DFT results

* CuCd2NpO6 (copper cadmium neptunium oxide) (C2/m, no. 12): DFT (r2SCAN) net magnetic moment μ 0.00 μ_B/atom
* Na2CuPd2O6 (sodium copper palladium oxide) (C2/m, no. 12): r2SCAN+U net magnetic moment μ 0.00 μ_B/atom
* CeAuAl3 intermetallic (I4mm, no. 107): DFT (r2SCAN) net magnetic moment μ 0.00 μ_B/atom
* Pu(TeO3)2 (P21/c, no. 14): DFT (r2SCAN) net magnetic moment μ 0.44 μ_B/atom
* K3NaNp3Se8 (potassium sodium neptunium selenide) (R-3m, no. 166): r2SCAN+rVV10 net magnetic moment μ 0.20 μ_B/atom
* AuCr2Te4 (Fd-3m): r2SCAN+rVV10 net magnetic moment μ 0.81 μ_B/atom
* In2NpCl6 (indium neptunium chloride) (P42/mnm, no. 136): r2SCAN+U net magnetic moment μ 0.00 μ_B/atom
* Tl2MnI2Br4 (C2/m): r2SCAN+U+rVV10 net magnetic moment μ 0.33 μ_B/atom
* inverse trirutile V2WO6: r2SCAN+U net magnetic moment μ 0.00 μ_B/atom
* HfZrV4 (F222): DFT (r2SCAN) net magnetic moment μ 0.00 μ_B/atom
* Ba2YbSeO6 (Fm-3m, no. 225): DFT (r2SCAN) net magnetic moment μ 0.00 μ_B/atom
* Rb2BaPu3O12 (rubidium barium plutonium oxide) (P-1, no. 2): r2SCAN+U net magnetic moment μ 0.11 μ_B/atom
* KTl2PuBr6 (potassium thallium plutonium bromide) (P21/c, no. 14): r2SCAN+U net magnetic moment μ 0.50 μ_B/atom
* KSrCuF6 (potassium strontium copper fluoride) (P312, no. 149): DFT (r2SCAN) net magnetic moment μ 0.00 μ_B/atom
* FrRb2HgF6 (francium rubidium mercury fluoride) (P21/c, no. 14): DFT (r2SCAN) net magnetic moment μ 0.00 μ_B/atom
* UTe2Br6 (P-1): r2SCAN+rVV10 net magnetic moment μ 0.00 μ_B/atom